DFT results

1. tetragonal lithium copper bromide (LiCuBr2) (No. 115), -1.5% biaxial strain in the (001) plane: PBE+D3(BJ) strain normal to the (001) plane 2.648 %
2. defect chalcopyrite zinc selenogallate (No. 82), +2% biaxial strain in the (001) plane: PBE strain normal to the (001) plane -1.886 %
3. Ge4STe3 (Pm), +1.5% biaxial strain in the (001) plane: rev-vdW-DF2 strain normal to the (001) plane -0.093 %
4. tetragonal tin magnesium oxide (Sn5MgO6) (No. 99), +1.5% biaxial strain in the (001) plane: r2SCAN+D3(BJ) strain normal to the (001) plane -1.450 %
5. tetragonal lithium copper indium selenide (LiCuIn2Se4) (No. 82), -1.2% biaxial strain in the (001) plane: PBE strain normal to the (001) plane 1.399 %
6. tetragonal Ta-Nb-Ru compound TaNbRu6 (No. 123), -0.8% biaxial strain in the (001) plane: LDA strain normal to the (001) plane 0.931 %
7. tetragonal V-Mn-Zn compound VMnZn6 (No. 123), -2.4% biaxial strain in the (001) plane: PBEsol (remark: doubtful) strain normal to the (001) plane 2.351 %
8. tetragonal zirconium titanium niobium nitride (ZrTi3NbN5) (No. 107), +1.5% biaxial strain in the (001) plane: PBE strain normal to the (001) plane -0.643 %
9. tetragonal HfGeZrTiO8 (No. 82), +2.4% biaxial strain in the (001) plane: r2SCAN strain normal to the (001) plane -1.746 %
10. chalcopyrite CGSe, +3% biaxial strain in the (001) plane: PBE strain normal to the (001) plane -3.511 %
11. tetragonal strontium magnesium tungstate (Sr2MgWO6) (No. 87), -1% biaxial strain in the (001) plane: PBE strain normal to the (001) plane 0.812 %
12. CoCuAl3 (I4mm), -2% biaxial strain in the (001) plane: PBEsol strain normal to the (001) plane 3.379 %